First-principles data

When Mg2Sn2Se3Te3 (Cm) is calculated with GGA-PBEsol, the d_avg (Mg site to first-shell neighbours) is 2.967 Å.